Simulation summary

[GGA-PBEsol] Cu2ZnO4 in R3m, substitutional gallium on the zinc site (Ga_Zn) (6-fold site), 1 in 4: density of states within about 0.4 eV of the Fermi energy = 0.774 states/eV per atom
[rev-vdW-DF2] Ta2Mo in I4/mmm, neutral molybdenum vacancy (V_Mo), 27-atom cell: density of states within about 0.4 eV of the Fermi energy = 0.897 states/eV per atom
[HSE] LaRhAl5 in P4/mmm, neutral hydrogen at an interstitial site (H_i), 28-atom cell: density of states within about 0.4 eV of the Fermi energy = 0.242 states/eV per atom
[DFT-LDA] SnGe3Pb5C in R3m: density of states within about 0.4 eV of the Fermi energy = 0.425 states/eV per atom